TiPt5Si (space group P4/mmm), (111) surface
functional: r²SCAN
γ_surf: 2.03 J/m²

As3BiO6 (space group Pc)
functional: r²SCAN
magnetization M: 0.00 μ_B/atom

TiZnGa2 (space group Pmma), (210) surface
functional: r²SCAN
γ_surf: 1.25 J/m²

delafossite copper aluminum oxide (space group R-3m)
functional: r²SCAN
formation energy: -2.29 eV/atom

LiPd2ScTe2 (space group P-4m2), (110) surface
functional: r2SCAN+rVV10
γ_surf: 0.93 J/m²

Ga2SiO5 (space group Pnnm)
functional: optB86b-vdW
magnetization M: 0.00 μ_B/atom

ordered AgIn0.5Al0.5O2 (space group P-3m1)
functional: r²SCAN
shear modulus G: 39 GPa
Young's modulus (Y): 107 GPa

patronite vanadium tetrasulfide
functional: HSE
calculated electronic band gap: 2.47 eV
measured: band gap = 1.0 eV (approximate)

IrKO6SrTa (space group F-43m)
functional: r²SCAN
bulk modulus B: 204 GPa

BeGa2O4 (space group Cc)
functional: r²SCAN
shear modulus G: 64 GPa
Young's modulus (Y): 167 GPa

CsPaS4Sc2 (space group P-6m2)
functional: r²SCAN
volume per atom: 22.4 Å3/atom

CaNiSn (space group Pnma)
functional: r²SCAN
bulk modulus B: 72 GPa

As6Co14CsFe6 (space group P-3m1)
functional: r²SCAN
calculated electronic band gap: 0.00 eV

AgBPt2 (space group P6_3/mmc)
functional: r²SCAN
crystallographic density Dx: 15.22 g/cm3
signed distance to the hull of all other phases (positive above): 59 meV per atom
crystal binding energy relative to isolated atoms: 5.26 eV/atom
N(EF): 0.54 per eV per atom

Ca8In2O11 (space group Cmcm)
functional: r²SCAN
crystallographic density Dx: 4.27 g/cm3
signed distance to the hull of all other phases (positive above): 31 meV per atom
crystal binding energy relative to isolated atoms: 5.38 eV/atom

BaH2S4 (space group P2_1)
functional: rev-vdW-DF2
crystallographic density Dx: 3.13 g/cm3